Relaxed structures from a DFT study of In on Ga's site at the perfect screw dislocation in GaP (F-43m)

They can include metastable forms and reference structures, such as a clean host or a free molecule. Learned potentials proposed many of the starting structures, and made any amorphous part.

The defect in the dipole's cell (Ga287InP288, charge +2), relaxed in r2SCAN:
576
Lattice="20.4179 -18.8984 1.9269 19.8643 18.8984 -1.9277 0 0 15.4207" pbc="T T T"
Ga 28.947 9.844 -0.953
P 13.31 8.979 -0.708
P 26.701 9.114 -0.739
Ga 13.304 6.619 -0.639
Ga 15.533 9.782 -0.568
Ga 22.225 9.873 -0.55
Ga 24.448 13.041 -0.584
P 17.789 5.89 -0.478
P 24.474 5.95 -0.543
Ga 20.007 6.702 -0.465
P 20.003 9.061 -0.508
P 15.534 12.145 -0.535
P 22.221 12.232 -0.492
Ga 17.754 12.956 -0.453
Ga 24.44 3.596 -0.369
Ga 17.811 3.532 -0.333
P 17.735 15.316 -0.312
Ga 19.948 16.138 -0.287
P 13.64 -0.487 0.05
Ga 15.788 0.366 -0.033
Ga 22.29 0.42 -0.018
Ga 39.176 0.389 0.015
P 19.878 18.492 -0.033
Ga 5.568 0.458 0.095
Ga 28.868 0.473 0.293
P 24.691 -3.531 0.404
Ga 13.576 -2.842 0.371
P 5.478 2.804 0.37
Ga 34.623 3.481 0.395
Ga 26.908 -2.72 0.507
P 32.405 2.634 0.552
Ga 7.702 3.549 0.612
Ga 11.352 -6.051 0.736
P 11.395 -3.734 0.66
P 7.702 5.92 0.719
P 29.226 -6.694 0.837
Ga 30.078 6.695 0.842
P 30.084 9.052 0.926
Ga 9.933 6.659 1.038
P 9.94 9.027 0.964
P 9.09 -6.698 1.062
P 27.828 5.995 1.136
Ga 31.453 -5.951 1.171
Ga 27.823 3.665 1.222
Ga 12.181 9.764 1.178
Ga 25.578 9.906 1.224
P 31.45 -3.561 1.267
P 12.235 2.677 1.3
P 14.435 5.856 1.332
P 25.587 12.264 1.299
Ga 6.768 -2.662 1.447
Ga 16.658 6.657 1.428
Ga 23.349 6.741 1.39
P 16.654 9.019 1.377
P 23.354 9.099 1.361
Ga 18.876 9.827 1.421
Ga 14.41 12.92 1.381
P 4.554 -3.496 1.513
Ga 33.689 -2.826 1.528
P 10.303 -0.554 1.503
P 25.619 2.799 1.524
Ga 14.447 3.493 1.476
P 21.131 5.925 1.471
P 18.869 12.187 1.47
Ga 21.09 12.998 1.461
P 18.929 2.741 1.634
Ga 21.13 3.566 1.619
P 21.059 15.355 1.614
P 33.582 -0.471 1.823
P 23.41 -0.382 1.94
Ga 2.206 0.422 1.923
Ga 12.441 0.352 1.85
Ga 19.011 0.39 1.921
Ga 25.585 0.435 1.87
Ga 35.819 0.362 1.92
P 16.813 -0.436 1.963
P 6.688 -0.325 2.003
P 19.238 -16.155 2.19
Ga 21.453 -15.335 2.211
P 21.33 -3.55 2.219
Ga 16.881 -2.792 2.2
P 21.421 -12.977 2.348
P 14.671 -3.606 2.319
Ga 23.538 -2.733 2.265
P 35.759 2.708 2.272
Ga 4.368 3.584 2.31
Ga 16.949 -12.244 2.385
Ga 23.643 -12.177 2.426
P 16.935 -9.883 2.44
Ga 19.16 -9.077 2.398
P 19.146 -6.717 2.355
Ga 14.684 -5.963 2.443
Ga 21.365 -5.91 2.366
P 14.72 -13.054 2.473
P 23.637 -9.813 2.459
P 25.863 -6.649 2.527
Ga 10.198 -2.8 2.497
Ga 12.461 -9.105 2.64
Ga 25.862 -9.014 2.594
P 28.126 -3.495 2.551
P 8.825 2.882 2.627
Ga 31.233 3.514 2.585
P 12.461 -6.752 2.661
Ga 28.101 -5.879 2.704
P 31.229 5.877 2.695
Ga 8.745 0.561 2.898
Ga 28.886 0.563 2.863
Ga 28.95 9.865 2.901
P 11.078 5.866 3.031
P 32.607 -6.777 3.094
Ga 7.964 -5.857 3.05
P 28.976 2.889 3.092
Ga 11.076 3.493 3.127
Ga 26.692 6.77 3.097
P 26.707 9.119 3.116
P 7.988 -3.484 3.215
Ga 30.349 -2.847 3.23
Ga 13.305 6.643 3.221
P 13.299 9.011 3.155
P 24.477 5.962 3.308
P 20.001 9.055 3.347
Ga 15.528 9.794 3.289
Ga 22.224 9.866 3.305
P 15.523 12.158 3.324
Ga 24.447 13.031 3.271
P 34.823 -3.616 3.437
Ga 24.477 3.606 3.426
P 17.783 5.88 3.378
Ga 20.002 6.696 3.39
P 22.222 12.224 3.362
Ga 17.746 12.964 3.405
Ga 3.41 -2.723 3.501
P 15.58 2.701 3.464
Ga 17.795 3.52 3.525
P 17.718 15.325 3.55
Ga 37.037 -2.795 3.556
P 22.275 2.782 3.556
Ga 19.934 16.144 3.575
P 3.268 -0.378 3.833
P 36.978 -0.437 3.797
P 26.843 -0.323 3.794
Ga 15.624 0.356 3.83
Ga 22.332 0.431 3.835
Ga 39.185 0.389 3.845
P 19.85 18.498 3.84
P 13.381 -0.46 3.925
P 20.149 -0.405 3.866
Ga 5.449 0.426 3.917
Ga 32.645 0.362 3.863
P 22.572 -16.123 4.117
Ga 18.116 -15.373 4.147
P 18.009 -3.58 4.14
Ga 20.218 -2.761 4.119
P 30.514 -0.576 4.141
P 24.695 -3.504 4.247
Ga 13.525 -2.809 4.226
P 5.489 2.796 4.228
P 18.076 -13.014 4.291
Ga 20.3 -12.204 4.283
P 20.286 -9.842 4.328
P 22.5 -6.674 4.317
Ga 18.032 -5.939 4.277
Ga 26.903 -2.675 4.319
Ga 34.635 3.511 4.251
P 24.762 -12.956 4.36
Ga 13.603 -12.258 4.441
Ga 15.821 -9.104 4.384
Ga 22.511 -9.039 4.37
P 15.813 -6.746 4.355
Ga 24.724 -5.874 4.409
P 32.415 2.685 4.392
Ga 26.986 -12.175 4.535
P 13.596 -9.905 4.518
P 26.985 -9.815 4.544
P 11.279 -3.508 4.496
Ga 7.692 3.668 4.509
Ga 11.301 -5.9 4.584
P 7.685 6 4.588
P 29.229 -6.709 4.688
Ga 30.084 6.696 4.678
Ga 29.22 -9.075 4.765
P 9.941 9.044 4.821
P 30.084 9.052 4.772
P 9.082 -6.67 4.924
Ga 9.937 6.677 4.892
Ga 31.49 -6.072 5.011
Ga 27.794 3.661 5.008
P 27.833 5.995 4.988
P 31.536 -3.746 5.086
Ga 12.177 9.783 5.064
Ga 25.576 9.891 5.081
P 12.22 2.628 5.185
P 14.429 5.837 5.185
Ga 23.347 6.737 5.243
P 16.653 9.015 5.228
P 23.351 9.093 5.217
P 25.575 12.247 5.16
Ga 6.788 -2.699 5.276
Ga 14.437 3.468 5.34
P 21.131 5.925 5.325
Ga 16.652 6.651 5.282
Ga 18.876 9.826 5.274
P 18.873 12.188 5.32
Ga 14.405 12.926 5.251
Ga 21.096 13.001 5.313
P 4.562 -3.512 5.364
Ga 33.723 -2.856 5.378
P 25.608 2.834 5.369
Ga 8.717 0.519 5.515
P 18.938 2.743 5.48
Ga 21.144 3.568 5.458
P 21.071 15.36 5.462
P 33.79 -0.491 5.691
Ga 19.014 0.39 5.739
Ga 25.662 0.489 5.652
P 6.579 -0.375 5.791
P 16.821 -0.44 5.756
P 23.482 -0.368 5.791
Ga 2.196 0.422 5.81
Ga 35.951 0.366 5.785
Ga 12.349 0.316 5.92
P 19.241 -16.157 6.041
Ga 16.878 -2.793 6.039
Ga 21.455 -15.34 6.062
P 14.668 -3.61 6.142
P 21.352 -3.537 6.082
Ga 23.566 -2.723 6.124
P 35.78 2.708 6.114
P 21.423 -12.981 6.201
Ga 16.958 -12.231 6.241
P 19.155 -6.707 6.215
Ga 21.377 -5.9 6.224
Ga 4.364 3.583 6.151
P 14.73 -13.032 6.335
Ga 23.645 -12.178 6.282
P 16.942 -9.872 6.3
P 23.634 -9.816 6.313
Ga 19.167 -9.068 6.256
Ga 14.684 -5.967 6.282
Ga 25.861 -9.034 6.443
P 25.852 -6.667 6.375
P 28.079 -3.531 6.37
P 30.48 -0.599 6.398
P 8.821 2.758 6.416
Ga 31.261 3.534 6.405
Ga 12.46 -9.103 6.459
P 12.456 -6.748 6.456
Ga 28.082 -5.904 6.547
P 31.218 5.887 6.545
Ga 10.197 -2.895 6.566
Ga 28.946 9.841 6.758
Ga 7.944 -5.873 6.92
Ga 30.315 -2.927 6.878
P 10.289 -0.572 6.912
P 28.965 2.902 6.891
P 11.065 5.862 6.88
P 32.594 -6.751 7.002
Ga 28.658 0.648 7.034
Ga 11.037 3.494 6.956
Ga 26.695 6.753 6.957
P 13.309 8.981 7.002
P 26.705 9.102 6.973
P 7.949 -3.513 7.103
Ga 13.303 6.621 7.072
Ga 15.532 9.785 7.143
Ga 24.448 13.041 7.127
P 17.79 5.89 7.232
P 24.475 5.961 7.166
Ga 20.007 6.703 7.243
P 20.004 9.062 7.202
Ga 22.226 9.87 7.16
P 15.532 12.148 7.176
P 22.223 12.23 7.219
P 34.804 -3.61 7.324
Ga 3.423 -2.712 7.348
P 15.605 2.707 7.321
Ga 24.462 3.611 7.289
Ga 17.753 12.957 7.257
Ga 37.021 -2.795 7.428
P 22.266 2.781 7.408
Ga 17.809 3.533 7.372
P 17.732 15.317 7.398
Ga 19.946 16.138 7.423
Ga 32.534 0.344 7.527
P 3.35 -0.365 7.691
P 20.129 -0.4 7.709
P 26.75 -0.376 7.732
P 36.959 -0.44 7.715
Ga 15.786 0.366 7.676
Ga 22.331 0.429 7.675
Ga 39.161 0.389 7.732
P 19.875 18.492 7.677
P 13.639 -0.488 7.76
Ga 5.569 0.458 7.806
P 22.564 -16.12 7.977
Ga 18.128 -15.364 8
P 17.997 -3.572 7.992
Ga 20.209 -2.756 7.969
P 18.083 -13.009 8.145
Ga 20.306 -12.201 8.136
Ga 18.025 -5.933 8.131
P 24.716 -3.509 8.114
Ga 13.575 -2.843 8.081
P 5.478 2.804 8.082
Ga 34.633 3.487 8.083
P 24.764 -12.953 8.218
P 20.291 -9.841 8.182
Ga 15.813 -9.096 8.239
Ga 22.515 -9.039 8.227
P 15.801 -6.736 8.211
P 22.506 -6.674 8.175
Ga 26.951 -2.74 8.217
P 32.399 2.65 8.201
Ga 13.598 -12.237 8.296
Ga 24.732 -5.88 8.267
Ga 7.702 3.55 8.323
Ga 26.984 -12.154 8.42
P 13.578 -9.876 8.372
P 26.986 -9.795 8.412
Ga 11.351 -6.052 8.446
P 11.394 -3.735 8.371
P 7.702 5.922 8.429
P 29.22 -6.679 8.543
Ga 30.091 6.68 8.548
Ga 29.227 -9.058 8.626
P 30.084 9.04 8.635
Ga 9.933 6.663 8.747
P 9.938 9.032 8.672
P 9.09 -6.701 8.774
P 27.838 5.969 8.849
Ga 31.437 -5.909 8.87
Ga 27.768 3.633 8.866
Ga 12.177 9.777 8.881
Ga 25.58 9.903 8.931
P 31.407 -3.493 8.959
P 12.235 2.676 9.01
P 14.436 5.855 9.041
P 25.588 12.262 9.008
Ga 16.658 6.657 9.137
Ga 23.348 6.738 9.104
P 16.655 9.019 9.086
P 23.355 9.096 9.072
Ga 18.877 9.826 9.131
Ga 14.406 12.931 9.087
P 4.555 -3.496 9.223
Ga 33.662 -2.806 9.237
Ga 6.769 -2.662 9.158
P 10.304 -0.555 9.215
P 25.587 2.827 9.236
Ga 14.447 3.493 9.185
P 21.131 5.924 9.18
P 18.87 12.186 9.178
Ga 21.091 12.997 9.171
P 18.929 2.741 9.333
Ga 21.13 3.567 9.312
P 21.061 15.354 9.322
P 33.502 -0.452 9.548
P 23.442 -0.377 9.646
Ga 2.204 0.422 9.632
Ga 12.44 0.352 9.56
Ga 19.017 0.389 9.62
Ga 35.772 0.364 9.638
Ga 25.602 0.498 9.583
P 16.818 -0.436 9.667
P 6.689 -0.325 9.713
P 19.232 -16.155 9.903
Ga 21.449 -15.336 9.923
P 21.342 -3.544 9.93
Ga 16.883 -2.792 9.907
P 14.672 -3.607 10.027
Ga 23.555 -2.733 9.979
P 35.734 2.711 9.982
Ga 4.366 3.583 10.021
P 21.42 -12.977 10.059
Ga 16.952 -12.242 10.093
Ga 23.643 -12.176 10.137
P 16.937 -9.881 10.149
Ga 19.163 -9.075 10.108
P 19.15 -6.713 10.065
Ga 21.371 -5.907 10.076
P 14.719 -13.05 10.177
P 23.637 -9.812 10.17
P 25.863 -6.646 10.241
Ga 14.683 -5.965 10.152
Ga 10.198 -2.801 10.208
Ga 25.862 -9.014 10.304
P 28.114 -3.491 10.29
P 8.826 2.882 10.337
Ga 31.318 3.475 10.259
Ga 12.461 -9.109 10.35
P 12.46 -6.756 10.371
Ga 28.103 -5.888 10.424
P 31.227 5.845 10.402
Ga 8.746 0.561 10.608
P 29.066 2.752 10.602
Ga 28.952 9.857 10.612
P 11.078 5.867 10.74
P 32.6 -6.758 10.789
Ga 7.964 -5.859 10.761
Ga 11.077 3.494 10.837
Ga 26.692 6.765 10.806
P 26.707 9.115 10.821
P 7.988 -3.485 10.926
Ga 13.305 6.645 10.928
P 13.298 9.014 10.857
Ga 30.324 -2.848 10.98
P 24.476 5.958 11.026
Ga 15.528 9.796 10.996
Ga 22.223 9.865 11.016
P 15.522 12.16 11.027
Ga 24.446 13.031 10.979
P 34.811 -3.603 11.14
P 17.783 5.878 11.087
Ga 20.002 6.694 11.1
P 20.001 9.053 11.057
P 22.221 12.223 11.072
Ga 17.746 12.965 11.112
Ga 3.41 -2.723 11.209
P 15.582 2.701 11.171
Ga 17.799 3.518 11.231
Ga 24.431 3.606 11.161
Ga 37.031 -2.791 11.262
P 22.242 2.775 11.257
P 17.719 15.326 11.252
Ga 19.936 16.144 11.28
Ga 28.713 0.666 11.43
P 3.269 -0.378 11.54
P 36.966 -0.433 11.5
Ga 15.626 0.356 11.536
Ga 22.325 0.423 11.541
Ga 39.177 0.39 11.55
P 19.853 18.499 11.541
P 13.382 -0.46 11.633
P 20.142 -0.411 11.565
P 26.691 -0.371 11.579
Ga 5.451 0.425 11.626
Ga 32.603 0.385 11.635
P 22.569 -16.123 11.828
P 18.005 -3.584 11.847
Ga 20.213 -2.766 11.826
Ga 18.101 -15.377 11.857
Ga 13.525 -2.809 11.934
P 5.49 2.795 11.937
P 18.069 -13.017 12.002
Ga 20.296 -12.208 11.993
P 20.282 -9.847 12.038
P 22.495 -6.681 12.03
Ga 18.029 -5.943 11.986
P 24.682 -3.516 11.976
Ga 34.623 3.506 11.976
P 24.761 -12.957 12.07
Ga 15.818 -9.11 12.093
Ga 22.508 -9.045 12.082
P 15.81 -6.751 12.064
Ga 24.719 -5.886 12.128
Ga 26.905 -2.746 12.102
P 30.492 -0.591 12.136
P 32.396 2.695 12.144
Ga 13.601 -12.269 12.152
Ga 26.986 -12.176 12.245
P 13.593 -9.914 12.228
P 11.279 -3.51 12.206
Ga 7.692 3.667 12.219
P 26.984 -9.816 12.254
Ga 11.301 -5.902 12.294
P 7.685 5.998 12.298
P 29.23 -6.712 12.404
Ga 30.109 6.699 12.397
Ga 29.221 -9.078 12.477
P 9.942 9.04 12.531
P 30.096 9.055 12.482
P 9.082 -6.676 12.633
Ga 9.938 6.674 12.602
Ga 31.493 -6.074 12.718
P 27.853 6.053 12.7
P 31.543 -3.746 12.809
In 27.823 3.553 12.793
Ga 12.18 9.776 12.769
Ga 25.574 9.893 12.788
P 12.223 2.628 12.895
P 14.429 5.838 12.893
P 16.652 9.015 12.936
P 23.35 9.091 12.928
P 25.574 12.248 12.867
Ga 6.788 -2.699 12.986
Ga 14.44 3.468 13.049
P 21.129 5.922 13.036
Ga 16.653 6.65 12.991
Ga 23.345 6.735 12.963
Ga 18.876 9.826 12.983
P 18.872 12.188 13.028
Ga 14.41 12.921 12.957
Ga 21.095 13.001 13.022
P 4.562 -3.511 13.073
Ga 33.731 -2.845 13.092
P 25.466 2.751 13.112
Ga 8.718 0.519 13.225
P 18.933 2.741 13.191
Ga 21.137 3.565 13.178
P 21.07 15.361 13.17
P 33.796 -0.485 13.417
Ga 19.009 0.387 13.445
P 6.58 -0.375 13.501
P 16.818 -0.442 13.463
P 23.401 -0.406 13.517
Ga 2.199 0.422 13.516
Ga 25.569 0.43 13.489
Ga 35.953 0.369 13.493
Ga 12.352 0.316 13.629
Ga 16.876 -2.795 13.748
P 19.231 -16.157 13.75
Ga 21.448 -15.342 13.771
P 21.323 -3.558 13.793
P 35.773 2.708 13.836
P 21.419 -12.983 13.911
P 19.143 -6.718 13.926
Ga 21.363 -5.917 13.937
P 14.667 -3.611 13.851
Ga 23.53 -2.75 13.85
Ga 4.363 3.582 13.859
Ga 16.951 -12.237 13.954
Ga 23.643 -12.181 13.992
P 16.935 -9.879 14.011
P 23.631 -9.821 14.024
Ga 19.16 -9.077 13.967
Ga 14.685 -5.968 13.992
P 14.722 -13.037 14.051
P 25.85 -6.675 14.091
P 28.095 -3.545 14.12
P 8.822 2.757 14.126
Ga 12.467 -9.101 14.171
Ga 25.859 -9.04 14.155
P 12.458 -6.747 14.166
Ga 31.211 3.505 14.215
Ga 28.083 -5.916 14.268
Ga 10.197 -2.896 14.276
P 31.207 5.869 14.274
P 30.485 -0.642 14.395
Ga 7.944 -5.874 14.628
Ga 30.356 -2.969 14.647
P 10.291 -0.572 14.62
P 11.065 5.86 14.591
P 32.6 -6.761 14.707
Ga 11.038 3.493 14.666
Ga 26.686 6.769 14.676
P 7.949 -3.513 14.812
P 29.029 2.686 14.814
P 34.818 -3.616 15.028
P 15.607 2.707 15.033
Ga 37.032 -2.796 15.134
Ga 3.422 -2.713 15.058
P 22.242 2.774 15.135
Ga 32.55 0.319 15.28
P 3.349 -0.365 15.4
P 20.097 -0.408 15.426
P 26.715 -0.388 15.425
P 36.981 -0.441 15.412
P 22.564 -16.121 15.685
Ga 18.121 -15.366 15.714
P 17.985 -3.579 15.703
Ga 20.194 -2.764 15.683
Ga 20.302 -12.206 15.848
Ga 18.018 -5.939 15.843
P 18.08 -13.011 15.857
P 24.763 -12.956 15.928
P 20.286 -9.847 15.893
Ga 22.509 -9.047 15.938
P 15.796 -6.742 15.922
P 22.496 -6.686 15.885
Ga 13.586 -12.25 16.016
Ga 15.808 -9.103 15.952
Ga 24.719 -5.892 15.98
Ga 26.983 -12.158 16.13
P 13.574 -9.885 16.086
P 26.985 -9.8 16.123
Ga 29.227 -9.067 16.338
